First-principles data

crystal & system & theory & remark & A_(10-10)/A_tot [%] & A_(0001)/A_tot [%] & A_(11-20)/A_tot [%] \\
\hline
Wulff shape of wurtzite (P63mc) ZnO & with water at a chemical potential of -1.5 eV from a free molecule's energy at 0 K, built from the faces (0001), (10-10), (11-20) & r2SCAN+rVV10 & not checked against measurements & 44 & 34 & 22 \\